Computed values

* monoclinic manganese tin sulfide MnSn<sub>3</sub>S<sub>6</sub> (P2<sub>1</sub>/m, monoclinic): r2SCAN meta-GGA electric field gradient (EFG) V<sub>zz</sub> at manganese nuclei 2.40 ×10²¹ V/m², EFG asymmetry parameter η at the Mn site 0.64, absolute value of the nuclear quadrupole coupling constant of manganese 19.1 MHz, highest Mn NQR frequency 5.37 MHz
* monoclinic MgAg<sub>4</sub>In intermetallic (C2/m, monoclinic): r2SCAN meta-GGA Ag-4d N(E<sub>F</sub>) per eV per Ag atom 0.036, In-5s N(E<sub>F</sub>) per eV per In atom 0.082, In-5p N(E<sub>F</sub>) per eV per In atom 0.48
* orthorhombic samarium manganese oxide SmMn<sub>2</sub>O<sub>5</sub> (Pbam, orthorhombic): r²SCAN+U (remark: 4f levels left out; 4f moments left out) slope of E<sub>g</sub> versus pressure 5.5 meV/GPa, theoretical volumetric deformation potential of the energy gap -0.93 eV, theoretical derivative of the smallest direct gap with respect to ln V -0.91 eV, normalized volume derivative of the magnetic moment, (V/M)(dM/dV) 0.31, B 168 GPa
* tetragonal Ra<sub>2</sub>PoF<sub>2</sub> (I4/mmm, tetragonal): r²SCAN+rVV10 average QTAIM atomic volume of Ra 30.2 Å^3, average QTAIM atomic volume of Po 55.4 Å^3, average QTAIM atomic volume of F 16.0 Å^3
* tetragonal Ru<sub>2</sub>SrGe<sub>2</sub>B (P4/mmm, tetragonal): r2SCAN meta-GGA average QTAIM atomic volume of Sr 17.2 Å^3, average QTAIM atomic volume of Ru 17.1 Å^3, average QTAIM atomic volume of Ge 19.3 Å^3, average QTAIM atomic volume of B 9.1 Å^3
* tetragonal Mg<sub>3</sub>Pd<sub>12</sub>In intermetallic (P4/mmm, tetragonal): r2SCAN meta-GGA maximum ρλ over the transport axes 14.8 ×10⁻¹⁶ Ω m²
* monoclinic Ta<sub>7</sub>Mo intermetallic (C2/m, monoclinic): r2SCAN meta-GGA (remark: metallic, and in good metals electrons carry most of the heat) ratio of bulk modulus to shear modulus 2.97, longitudinal sound velocity v<sub>L</sub> 4.36 km s⁻¹, shear sound velocity 2.10 km s⁻¹, mean sound velocity v<sub>m</sub> 2.36 km s⁻¹, Debye temperature θ<sub>D</sub> 270 K, glass limit of κ<sub>lat</sub> 0.70 W/m-K
* trigonal rubidium silver niobium bromide RbAgNbBr<sub>6</sub> (P-31c, trigonal): r²SCAN+rVV10 Br 4p-band center vs. VBM (occupied states) -3.25 eV